DFT results

Task: estimate the r2SCAN result for CaRhIr2Ga4 (space group R-3m).
Answer: reflectance trough wavelength 440 nm and reflectivity at the dip wavelength 44 %